Simulation summary

Interstitial O next to interstitial O in HfO2 in Pca21 (charge +1, spin 1/2, about C1 symmetry, nucleus: O with 3 Hf at 2.04 to 2.18 Å, 2.44 Å from the atom with the most spin) was studied in HSE06 hybrid DFT (remark: this charge is never the stable one; the electron may be partly the host's own), where its ¹⁷O A_iso equals -6.21 MHz, its electron–nuclear dipolar coupling constant T for ¹⁷O (A∥ = A_iso + 2T) equals -8.92 MHz, its ¹⁷O quadrupolar coupling constant CQ equals 1.41 MHz, its quadrupole asymmetry parameter equals 0.79, its site spin magnetisation (Voronoi-cell integration) equals 0.050 electrons and its s contribution to the site's PAW-sphere spin magnetisation equals 0.001 electrons.